Computed values

C-doped Σ7 (321)[-111] symmetric tilt grain boundary in fcc Cu (substituting on the most compressed Cu site, one solute atom per 0.96 nm²) was studied in DFT-r2SCAN (remark: this method missed its lab check; the solute relaxes over 1 Å off that site), where its solute segregation energy, referenced to an interstitial site in bulk Cu (negative values favour segregation) equals -0.51 eV.

carbon at the coincidence-lattice interface of copper (111) with the nitrogen-terminated (0001) face of WC-type TaN (one solute atom per 0.66 nm², matched at 4:3 surface cells, rotated by 30°, TaN strained by -0.6% and -0.6%) was studied in DFT-r2SCAN (remark: not checked against measurements; an idealized interface, with no sites tried inside the TaN), where its E_seg,min (from a bulk Cu interstitial site, negative if bound) equals -0.33 eV.